{"compound": "LiSr2AgP2", "space_group": "P-6m2", "method": "HSE06", "theoretical band gap [eV]": 1.33}
{"compound": "Ir2Pt2Ni3Al7", "space_group": "#123", "method": "r2SCAN", "lattice parameter a [Å]": 2.902, "unit cell dimension c [Å]": 21.62, "density [g/cc]": 10.39, "nearest-neighbor distance averaged over all atoms [Å]": 2.549}